Calculated properties

Q: What does r2SCAN ΔSCF on r2SCAN+rVV10 geometries give for a surface Hf atom (bonded to 6 O, and to O of the adsorbate; 1.1 Å below the adsorbate-free surface's top heavy atom) beside intact adsorbed iPrOH on OH-terminated m-HfO2(001) (7.6 bridging OH nm⁻²) (coverage 0.95 per nm²) (remark: its lab check passed, but had no case like this; less sure for a transition metal in a compound)?
A: The core-level Hf 4f7/2 binding-energy shift (relative to the substrate's own line) is 0.04 eV, the initial-state part of the Hf 4f7/2 shift (relative to the substrate's own line) is -0.16 eV and the final-state (screening) part of the Hf 4f7/2 shift (relative to the substrate's own line) is 0.20 eV.